Computed values

crystal, symmetry, system, method, net magnetic moment μ [μ_B/atom], expt.
Co4V2O9, P-3c1, -, PBE+U, 0.00, -
Mn₆AuZnN₂, P4/mmm, -, LDA, 0.88, -
Cd₄Fe₆MoO₁₆, C2, -, r²SCAN, 0.00, -
NiWO4, P2/c, -, PBEsol+U, 0.33, -
Co₆TiSiGe₅, P6mm, at 15 GPa, LDA, 0.00, -
NiAs-type CrTe, -, -, GGA-PBE, 1.93, "saturation moment per atom = 1.2 μB (hexagonal pyrrhotite structure, 0 K)"
CoCl₂, P3̄m1, on the lattice of CoBr2, rev-vdW-DF2, 1.00, -
Fe₂CoNi, P4/mmm, -2.25% uniaxial strain along [100], GGA-PBE, 1.73, -
CaVPbO₅, C2/m, -, r²SCAN, 0.00, -
K2VPbAs2, Ibam, -, GGA-PBE, 0.21, -
Sr₂Fe₂OS₂F₂, I4/mmm, -1% uniaxial strain along [100], revTPSS, 0.88, -
MgLa₄Co, F4̄3m, -, GGA-PBE, 0.00, -
Na₂NiSn₃, P6₃/mmc, -, GGA-PBE, 0.00, -
EuTe, Fm3̄m, -2% uniaxial strain along [111], GGA-PBE, 3.49, -
TaCo2, Fd-3m, -, GGA-PBEsol, 0.17, -
BaFe₂P₂I₂, Immm, spins ferromagnetic, LDA, 0.33, -